Calculated properties

Task: estimate the r²SCAN result for PbSn4S5 (space group I4/mmm, no. 139).
Answer: formation energy -0.45 eV per atom

Task: estimate the PET-MAD-S 1.6 (machine-learned potential) result for VReIrPt (space group Pmm2, no. 25).
Answer: formation energy -0.41 eV per atom

Task: estimate the TPSS result for LiInO2 (space group P63/mmc) (remark: doubtful: it includes the strain energy of another functional's geometry).
Answer: formation energy -1.68 eV per atom

Q: What does PET-OMat-S (machine-learned potential) give for Au4AgPdSn2 (space group R3m, no. 160)?
A: The formation energy is -0.13 eV per atom.

Task: estimate the TPSS result for CuSn4 (space group Ccce, no. 68) (remark: doubtful: it includes the strain energy of another functional's geometry).
Answer: formation energy -0.03 eV per atom

Task: estimate the LAK result for ordered GaP0.5As0.5 (space group Cm, no. 8) (remark: doubtful: it includes the strain energy of another functional's geometry).
Answer: formation energy -0.51 eV per atom

Q: What does GGA-PBEsol give for ScAlSi2O7 (space group C2, no. 5)?
A: The formation energy is -3.11 eV per atom.

Q: What does GGA-PBEsol give for HfNi4Sn (space group F-43m)?
A: The formation energy is -0.43 eV per atom.

Task: estimate the GGA-PBE result for La2PdZn (space group P4/mmm, no. 123).
Answer: formation energy -0.52 eV per atom

Q: What does r²SCAN give for Ge3Sn (space group R3m)?
A: The formation energy is 0.05 eV per atom.

Task: estimate the SevenNet-l3i5 (machine-learned potential) result for chalcopyrite CuAlTe2.
Answer: formation energy -0.36 eV per atom

Task: estimate the GGA-PBEsol result for Zn3Se2S (space group Cmc21, no. 36).
Answer: formation energy -0.71 eV per atom

Task: estimate the GGA-PBE result for SnGe2SiO8 (space group P2, no. 3).
Answer: formation energy -1.80 eV per atom

Q: What does SevenNet-l3i5 (machine-learned potential) give for HfMoCN (space group P3m1, no. 156)?
A: The formation energy is -0.81 eV per atom.

Task: estimate the GGA-PBE result for PdCuSn2 (space group P3m1, no. 156).
Answer: formation energy -0.27 eV per atom

Q: What does PET-OMat-S (machine-learned potential) give for Ba3Sr3Ge2S2 (space group P-4m2)?
A: The formation energy is -0.84 eV per atom.

Q: What does LDA give for Hg4Se3Te (space group P3m1)?
A: The formation energy is -0.17 eV per atom.

Q: What does LDA give for In6N5P (space group P3m1, no. 156) (remark: doubtful: it includes the strain energy of another functional's geometry)?
A: The formation energy is -0.12 eV per atom.

Q: What does GGA-PBE give for ordered Mg0.5Zn0.5O (space group Pmc21, no. 26)?
A: The formation energy is -2.06 eV per atom.

Q: What does optB88-vdW give for SrCaRu2O6 (space group I-42m, no. 121)?
A: The formation energy is -2.19 eV per atom.

Task: estimate the GGA-PBE result for La2TiRuO6 (space group P4/mmm, no. 123).
Answer: formation energy -2.64 eV per atom

Q: What does GGA-PBE give for Sc2InAlN4 (space group P2/m, no. 10) (remark: doubtful: it includes the strain energy of another functional's geometry)?
A: The formation energy is -1.10 eV per atom.

Q: What does GGA-PBEsol give for Nb7Co6 (space group R-3m, no. 166)?
A: The formation energy is -0.23 eV per atom.

Task: estimate the optB88-vdW result for Rb4RuS4 (space group P-43m, no. 215) (remark: doubtful: it includes the strain energy of another functional's geometry).
Answer: formation energy -1.03 eV per atom

Q: What does MACE-MPA-0 (machine-learned potential) give for ε-HfH2 (space group I4/mmm) (remark: doubtful: it relaxed to a cell whose proportions differ from the given one's by over 8%)?
A: The formation energy is -0.56 eV per atom.
In experiments on it, the formation enthalpy is -132 kJ/mol.

Task: estimate the SevenNet-0 (machine-learned potential) result for BiAlO3 (space group Imma).
Answer: formation energy -2.10 eV per atom

Q: What does GGA-PBE give for Ca2SbTaO6 (space group I4/m)?
A: The formation energy is -2.43 eV per atom.

Q: What does r²SCAN give for ZrGe2S2O4 (space group P1, no. 1)?
A: The formation energy is -1.78 eV per atom.

Q: What does LDA give for WMo2ReTe8 (space group Pmm2)?
A: The formation energy is -0.08 eV per atom.

Q: What does GGA-PBEsol give for TaNb2P3 (space group Imm2)?
A: The formation energy is -1.07 eV per atom.

Task: estimate the PBE+D3 result for In3GaSe2S2 (space group P3m1, no. 156) (remark: doubtful: it includes the strain energy of another functional's geometry).
Answer: formation energy -0.57 eV per atom

Task: estimate the GGA-PBE result for CoTe (space group Cmcm, no. 63) (remark: doubtful: it includes the strain energy of another functional's geometry).
Answer: formation energy -0.04 eV per atom
Experiment gives CoTe (P63/mmc) a formation enthalpy of -38 kJ/mol (298 K).